{"compound": "Rb2CuF5", "space_group": "P4/mmm", "method": "SevenNet-l3i5 (machine-learned potential)", "remark": "not the ground state", "softest optical mode frequency at q = 0 (negative if unstable) [1/cm]": 61.36}
{"compound": "barium sulfate", "space_group": "I4₁/amd", "method": "r²SCAN", "softest optical mode frequency at q = 0 (negative if unstable) [1/cm]": 71.37}
{"compound": "PbRbSbCl₆", "space_group": "P312", "method": "PBEsol+D3", "remark": "doubtful: it relaxed to a cell whose proportions differ from the given one's by over 8%", "softest optical mode frequency at q = 0 (negative if unstable) [1/cm]": -40.45}
{"compound": "RuNbAs", "space_group": "F-43m", "method": "GGA-PBEsol", "softest optical mode frequency at q = 0 (negative if unstable) [1/cm]": 201.5, "relative permittivity εr (electronic contribution, averaged over directions)": 22.28, "directionally averaged long-wavelength refractive index": 4.720, "refractive index difference ne − no": 0.000}
{"compound": "LaGeN2F", "space_group": "Cmcm", "system": "-0.8% uniaxial strain along [100]", "method": "HSE", "softest optical mode frequency at q = 0 (negative if unstable) [1/cm]": 57.34}
{"compound": "AlVO4", "space_group": "F-43m", "method": "BLYP", "softest optical mode frequency at q = 0 (negative if unstable) [1/cm]": 25.83}
{"compound": "Cd₂CaCs₂Se₄", "space_group": "C2/m", "system": "(010) biaxial strain, ε = -3%", "method": "r²SCAN", "softest optical mode frequency at q = 0 (negative if unstable) [1/cm]": 47.08, "relative permittivity εr (electronic contribution, averaged over directions)": 4.836, "directionally averaged long-wavelength refractive index": 2.199}
{"compound": "Al₂AuAg₃La₂Mg₂", "space_group": "C2", "method": "r²SCAN", "softest optical mode frequency at q = 0 (negative if unstable) [1/cm]": 52.03}
{"compound": "ZnSn₂PbTe₄", "space_group": "C2/m", "method": "r²SCAN", "softest optical mode frequency at q = 0 (negative if unstable) [1/cm]": -65.86}
{"compound": "SnCdPb₂Se₄", "space_group": "P2/m", "method": "r²SCAN", "softest optical mode frequency at q = 0 (negative if unstable) [1/cm]": 27.03}
{"compound": "rock-salt scandium monoselenide", "space_group": "Fm-3m", "system": "(110) biaxial strain, ε = +1.5%", "method": "SevenNet-l3i5 (machine-learned potential)", "softest optical mode frequency at q = 0 (negative if unstable) [1/cm]": 208.7}
{"compound": "Pb4SnS4Se", "space_group": "R-3m", "method": "r²SCAN", "softest optical mode frequency at q = 0 (negative if unstable) [1/cm]": -43.15}
{"compound": "lithium thioindate", "space_group": "P3m1", "method": "PET-OMat-S (machine-learned potential)", "softest optical mode frequency at q = 0 (negative if unstable) [1/cm]": 100.6}
{"compound": "NbLi₃S₃Te", "space_group": "R3m", "system": "(0001) biaxial strain, ε = +2%", "method": "GGA-PBEsol", "softest optical mode frequency at q = 0 (negative if unstable) [1/cm]": 54.66, "relative permittivity εr (electronic contribution, averaged over directions)": 3.592, "directionally averaged long-wavelength refractive index": 1.895}
{"compound": "KFrF₂", "space_group": "R-3m", "system": "(0001) biaxial strain, ε = -3.6%", "method": "r²SCAN", "softest optical mode frequency at q = 0 (negative if unstable) [1/cm]": 67.73, "relative permittivity εr (electronic contribution, averaged over directions)": 2.319, "directionally averaged long-wavelength refractive index": 1.523, "refractive index difference ne − no": -0.038}
{"compound": "GeBiTe₃", "space_group": "R-3", "system": "uniaxial strain ε = +1.5% along [1-100]", "method": "HSE06+D3(BJ)", "softest optical mode frequency at q = 0 (negative if unstable) [1/cm]": 31.88}